r²SCAN+rVV10 gives a surface Ta atom (bonded to H and 10 Ta, and to Si of the adsorbate; 0.1 Å above the adsorbate-free surface's top heavy atom) beside the adsorbed product of the step SiH4 → SiH3* + H* on bare (110)-oriented tantalum surface (surface coverage 0.81 nm⁻²) (remark: the product may have lower forms) a length of the Ta–H bond of 1.94 Å, a shortest Ta–Ta bond of 2.75 Å, a longest Ta–Ta bond of 3.41 Å and a Ta(surface)-Si(adsorbate) bond distance of 2.60 Å.